Computed values

Within r2SCAN+rVV10, a perovskite superlattice with BaTiO3 and BaSnO3 layered parallel to the (001) plane (1/1 SL, fully relaxed, orthorhombic Amm2) (remark: not checked against measurements) is found to have an effective coordination number of Ti of 4.8, a largest displacement of Ti from its ideal site of 0.20 Å, a mean bond length of Sn of 2.057 Å, a shortest bond of Sn of 2.043 Å, an effective coordination number of Sn of 6 and a largest displacement of Sn from its ideal site of 0.04 Å.

Within r2SCAN molecular dynamics, a knocked-on antimony atom in antimony(III) telluride (tetradymite structure, primary knock-on atom coordinated by 6 Te, 140-atom simulation cell at 0 K with the r2SCAN+rVV10 lattice, Miller-Bravais recoil direction [-1 0.39 0.61 0.14], 19° from the nearest bond direction, straight-line path passing 1.0 Å from the Te atom 2.8 Å ahead, single 20.6 eV recoil event) is found to have a time of the highest potential energy of 244.5 fs, a distance of the struck atom from its site (at the highest potential energy) of 3.44 Å, a closest Sb-Sb approach in the cell of 2.67 Å, a closest Sb-Te approach in the cell of 1.97 Å and a closest Te-Te approach in the cell of 2.13 Å.

The point defect Cr_Ru in tetragonal Ru2Al3 (I4/mmm, #139) was studied in r2SCAN, where its Bader charge of Cr equals -0.08 e, its magnetic moment of Cr equals 2.92 μB, its relaxation volume equals 2.0 Å³, its shortest Cr-Al distance equals 2.60 Å and its shortest Cr-Ru distance equals 2.83 Å.

Within PBEsol, a (100) superlattice of anatase TiO2 and ZrO2 (3 and 1 cation planes in turn, stress-free, space group P21/m) (remark: not checked against measurements) is found to have a lowest zone-center optical phonon (48-atom cell, no LO-TO splitting) of 36 cm-1 and a highest zone-center optical phonon (48-atom cell, no LO-TO splitting) of 829 cm-1.

C diffusion along the Σ11 (113)[1-10] symmetric tilt grain boundary in fcc Ir was studied in PBEsol (remark: the same calculation in r2SCAN missed its lab check), where its activation energy including any defect formation (along [1-10]) equals 1.26 eV, its activation energy including any defect formation (along [33-2]) equals 1.39 eV, its activation energy in the easiest direction minus the bulk's equals -0.48 eV and its activation energy in the easiest direction minus the bulk's, plus the segregation energy equals -1.14 eV.

The point defect Au_In in cubic InAl3P4 (P-43m, #215) (chemically ordered alloy) was studied in HSE06, where its emission width at 300 K (hole capture at charge -2) equals 0.27 eV.

The 20 O atoms (those within 4 Å of the defect) at an O vacancy with one H 3.6 Å away (charge -1; as H on metal; the missing O was bonded to 3 In and 1 Ga; the metals nearest to the vacant site are Zn at 1.5 Å, Ga at 1.6 Å, In at 2.5 Å, Zn at 2.8 Å and Zn at 3.5 Å) in In-Ga-Zn oxide (amorphous, 3:1:2 metal atomic ratio) was studied in r2SCAN (remark: not checked against measurements; a learned potential made the glass; it may ionize in a larger cell; metals trap two of the electrons, and in HSE06 such forms are almost never as stable as charge +1; without the cell's charged background, about 0.2 eV higher per unit of positive charge), where its mean initial-state O 1s binding-energy shift (relative to the same atoms without the defect) equals -0.15 eV.

Within B2GP-PLYP-D3(BJ)//ωB97X-D3(BJ), the gas-phase dissociative ionization e⁻ + Sn(hmds)(OH) → Sn(OH) + hmds⁺ (rearranged) + 2 e⁻ (hmds: bis(trimethylsilyl)amido) (remark: not checked against measurements) is found to have a thermochemical threshold energy at 0 K of 9.24 eV.